{"compound": "amorphous InGaZnO4 of low density (5.24 g/cm³)", "system": "In atom (neighbours O at 2.01, 2.03, 2.05 and 2.12 Å; nearest metal In at 3.07 Å; 2.57 Å from the defect) at an O vacancy with one H 3.9 Å away (charge 0; as H on metal; the missing O was bonded to 1 In, 2 Ga and 1 Zn; the metals nearest to the vacant site are In at 2.0 Å, Zn at 2.3 Å, Zn at 2.4 Å, In at 2.6 Å and Zn at 3.5 Å)", "method": "LAK on r2SCAN geometries", "remark": "not checked against measurements; a learned potential made the glass; it may ionize in a larger cell; the isotropic part lacks core polarization; this form is never the stable one in HSE06", "isotropic ¹¹⁵In hyperfine coupling [MHz]": 347, "principal ¹¹⁵In hyperfine value (smallest in size) [MHz]": 342, "principal ¹¹⁵In hyperfine value (middle in size) [MHz]": 342, "principal ¹¹⁵In hyperfine value (largest in size) [MHz]": 357}
{"compound": "amorphous oxide of In and Zn in the atomic ratio 2:1", "system": "In atom (neighbours O at 2.13, 2.17, 2.17 and 2.18 Å; nearest metal Zn at 3.10 Å; 2.05 Å from the defect) with the most spin in its sphere at an O vacancy holding one H (charge 0; as H on metal; the missing O was bonded to 2 In and 1 Zn; nearest metals In at 2.1 Å, In at 2.2 Å, Zn at 2.8 Å, In at 3.5 Å and Zn at 3.7 Å)", "method": "LAK on r2SCAN geometries", "remark": "not checked against measurements; a learned potential made the glass; it may ionize in a larger cell; the isotropic part lacks core polarization; this form is never the stable one in HSE06", "isotropic ¹¹⁵In hyperfine coupling [MHz]": 5118, "principal ¹¹⁵In hyperfine value (smallest in size) [MHz]": 5021, "principal ¹¹⁵In hyperfine value (middle in size) [MHz]": 5029, "principal ¹¹⁵In hyperfine value (largest in size) [MHz]": 5303}
{"compound": "amorphous oxide with a metal composition of In:Ga:Zn = 1:4:1", "system": "In atom (neighbours O at 2.06, 2.12 and 2.28 Å; nearest metal Ga at 2.80 Å; 1.72 Å from the defect) at an O vacancy with one H 3.0 Å away (charge 0; as a hydroxyl; the missing O was bonded to 1 In and 2 Ga; the metals nearest to the vacant site are Ga at 1.4 Å, In at 1.7 Å, Ga at 1.7 Å, Ga at 3.3 Å and Ga at 3.4 Å)", "method": "HSE06 on r2SCAN geometries", "remark": "not checked against measurements; a learned potential made the glass; it may ionize in a larger cell; this method's Ga and In couplings were 30 to 70% too small in two measured radicals; the isotropic part lacks core polarization", "isotropic ¹¹⁵In hyperfine coupling [MHz]": 4068, "principal ¹¹⁵In hyperfine value (smallest in size) [MHz]": 4025, "principal ¹¹⁵In hyperfine value (middle in size) [MHz]": 4029, "principal ¹¹⁵In hyperfine value (largest in size) [MHz]": 4151}
{"compound": "amorphous oxide with a metal composition of In:Ga:Zn = 4:1:1", "system": "metal with the most spin at an O vacancy holding one H (charge 0; with one electron trapped on metals)", "method": "LAK on r2SCAN geometries", "remark": "not checked against measurements; a learned potential made the glass; the isotropic part lacks core polarization; such forms are almost never the stable ones; most sites may ionize in a larger cell; some sites aren't minima in HSE06", "isotropic ¹¹⁵In hyperfine coupling (mean over 5 sites where that is In) [MHz]": 2934, "isotropic ¹¹⁵In hyperfine coupling (lowest of 5 sites where that is In) [MHz]": 1493, "isotropic ¹¹⁵In hyperfine coupling (highest of 5 sites where that is In) [MHz]": 4881, "scatter (1σ) of the isotropic ¹¹⁵In hyperfine coupling (over 5 sites where that is In) [MHz]": 1383}